Simulation summary

transition-state theory on HSE06-D3(BJ)//r2SCAN+rVV10 with a CCSD(T) cluster correction run on α-cristobalite SiO2(101) with 4.9 single silanols per nm², etch step (*O)3Si(CF3) + HF(g) → (*O)2SiF(CF3) + *OH (HF breaking the Si-O back bond), 1.63 nm² cell (remark: r2SCAN+rVV10 missed its lab check on barriers) finished: log10 of the forward rate per vacant site (s⁻¹) from the gas at a reactant partial pressure of 1 Torr and 25 °C = -17.3, log10 of the forward rate per vacant site (s⁻¹) from the gas at a reactant partial pressure of 1 Torr and 250 °C = -8.9, log10 of the forward rate per vacant site (s⁻¹) from the gas at a reactant partial pressure of 1 Torr and 600 °C = -4.3, log base 10 of the per-second reaction rate constant of the adsorbed species at 25 °C = -14.5, log base 10 of the per-second reaction rate constant of the adsorbed species at 250 °C = -3.0, log base 10 of the per-second reaction rate constant of the adsorbed species at 600 °C = 3.0
transition-state theory on HSE06-D3(BJ)//r2SCAN+rVV10 run on otherwise H-passivated Si(110) surface, reaction SiF4(g) → SiF3* + F* (dissociative adsorption) at two bonded surface atoms (bare Si and bare Si), simulation box cross-sectional area: 1.25 nm2 (remark: r2SCAN+rVV10 missed its lab check on barriers) finished: log10 of the gas-surface reaction rate per available site (s⁻¹) at a reactant partial pressure of 1 Torr and 400 °C = -0.5, log10 of the gas-surface reaction rate per available site (s⁻¹) at a reactant partial pressure of 1 Torr and 600 °C = 0.1, log10 of the gas-surface reaction rate per available site (s⁻¹) at a reactant partial pressure of 1 Torr and 800 °C = 0.6, log10 of the gas-surface reaction rate per available site (s⁻¹) at a reactant partial pressure of 1 Torr and 1000 °C = 0.9, base-10 log of the elementary-step rate constant, in s⁻¹, from the adsorbed initial state at 400 °C = 7.4, base-10 log of the elementary-step rate constant, in s⁻¹, from the adsorbed initial state at 600 °C = 8.4
transition-state theory on r2SCAN+rVV10 run on H-covered silicon (001) surface with 2×1 periodicity, apart from the reaction site, containing one Ge atom in the nearest like top-layer site not bonded to the reaction site, reaction SiHCl3(g) → SiHCl2* + Cl* (dissociative adsorption) at the two atoms of one dimer (bare Si and bare Si), slab model with a 2.36 nm² lateral cell (remark: this method missed its lab check on barriers) finished: log10 of the rate in s⁻¹ per unoccupied site for gas-phase reactant at 1 Torr crossing the barrier at 400 °C = 1.9, log10 of the rate in s⁻¹ per unoccupied site for gas-phase reactant at 1 Torr crossing the barrier at 600 °C = 1.8, log10 of the rate in s⁻¹ per unoccupied site for gas-phase reactant at 1 Torr crossing the barrier at 800 °C = 1.8, log10 of the rate in s⁻¹ per unoccupied site for gas-phase reactant at 1 Torr crossing the barrier at 1000 °C = 1.8, log10[k(400 °C)/s⁻¹], starting from the adsorbed state = 10.5, log10[k(600 °C)/s⁻¹], starting from the adsorbed state = 10.8